Computed values

WFePt2 (space group I4/mmm) / DFT-HSE06 (remark: doubtful: it includes the strain energy of another functional's geometry) / energy of formation: -0.3 eV per atom
SrAu<sub>2</sub>In (space group P6<sub>3</sub>/mmc) / DFT-PBEsol / energy of formation: -0.6 eV per atom
Ba<sub>4</sub>GeTeIBr (space group P2/m) / DFT-r2SCAN / energy of formation: -1.7 eV per atom
ordered Mo<sub>0.75</sub>W<sub>0.25</sub>Pt<sub>2</sub> (space group Immm) / DFT-r2SCAN / energy of formation: -0.2 eV per atom
LaPdZnGe<sub>2</sub> (space group I-4m2) / DFT-PBEsol / energy of formation: -0.8 eV per atom
Sr<sub>3</sub>TaN<sub>3</sub> (space group Cmcm) / BLYP (remark: doubtful: it includes the strain energy of another functional's geometry) / energy of formation: -1.3 eV per atom
Sr<sub>2</sub>CdSb<sub>2</sub> (space group Cmc2<sub>1</sub>) / MACE-MPA-0 (machine-learned potential) / energy of formation: -0.8 eV per atom
ordered K<sub>0.5</sub>Rb<sub>1.5</sub>CuAuCl<sub>2</sub>Br<sub>4</sub> (space group P-4m2) / MACE-MPA-0+D3(BJ) (machine-learned potential) / energy of formation: -1.2 eV per atom
Hf<sub>2</sub>AlSi<sub>2</sub> (space group Immm) / r2SCAN+rVV10+SOC / energy of formation: -0.7 eV per atom
TiGeO<sub>4</sub> (space group I4<sub>1</sub>/a) / MACE-MPA-0 (machine-learned potential) / energy of formation: -2.4 eV per atom
MgLa2Al (space group Fm-3m) / DFT-PBEsol / energy of formation: -0.2 eV per atom
NaSrBi (space group P-62m) / PET-OMAD-S (machine-learned potential) / energy of formation: -0.8 eV per atom